Compound, Space group, System, Theory, Remark, Result, observed
GeSiO4, No. 5, -, PBEsol, -, calculated electronic band gap 4.3 eV, -
CoNiSi4 (101), No. 123, 9.3 Å film, PBEsol, -, DOS within ~0.2 eV of E_F 0.230 states/eV per atom, -
BaIn2SiGe, No. 107, "neutral vacant Ge site (VGe), 25-atom cell", PW91, -, DOS within ~0.4 eV of E_F 0.405 states/eV per atom, -
Sn2Pb2Se3S, No. 139, -, PET-OMAD-S (machine-learned potential), -, G_VRH 23.00 GPa; modulus of elasticity (Hill average) 59.93 GPa; Γ-point frequency of the computational cell's topmost phonon branch 143.7 1/cm, -
CdO, Fm-3m, "(001) surface, 7.1 Å film", r²SCAN, -, electron affinity 4.7 eV, -
Pt2GeSi, No. 31, -, PET-OMat-S (machine-learned potential), -, mean atomic volume 16 Å³ per atom, -
InGa3S4, -, nanosheet, r²SCAN, doubtful, electron affinity 3.8 eV, -
MgPbO3 (11-20), No. 161, 10.8 Å film, LDA, doubtful: it includes the strain energy of another functional's geometry, surface energy σ 1.6 J m⁻², -
cubic gallium antimonide (110), -, 4.3 Å film, HSE06, -, electron affinity 3.7 eV, "electron affinity 4.06 eV (single crystal, (110) face, photoelectric threshold minus gap)"
W2Ag (010), No. 69, 11.1 Å film, PBE, -, workfunction 4.7 eV, -
CoCu2 (001), No. 139, 16.5 Å film, PBEsol, -, mean nearest-neighbor separation 2.449 angstrom; extent of the slab's atomic coordinates along the surface normal 14.61 angstrom; shortest interatomic distance 2.449 angstrom, -
ZnGePAs (11-20), No. 160, 6.0 Å film, PBE, -, DOS within ~0.2 eV of E_F 0.415 states/eV per atom, -
GeSi5N8, No. 82, "neutral vacant Si site (VSi) (site 1 of 2), 28-atom cell", LDA, -, average outward displacement of the defect's nearest neighbors 0.190 angstrom; greatest distance moved by any host atom 0.234 angstrom, -
MnFe3Co2Ni10, No. 99, middle pair, SevenNet-0 (machine-learned potential), "doubtful: the cells may differ in a second way, such as a distortion that only some of them made, so their differences needn't come from the stated change", energy change ΔE on forming the pair from isolated defects -0.199 eV, -
half-Heusler TaCoSb, -, "neutral vacant Ta site (VTa), 24-atom cell, from the pure elements", r²SCAN, doubtful: it includes the strain energy of another functional's geometry, energy of formation -3.0 eV, -
WMo3C4 (100), No. 44, 4.3 Å film, r²SCAN, doubtful: it includes the strain energy of another functional's geometry, surface energy σ 3.8 J m⁻², -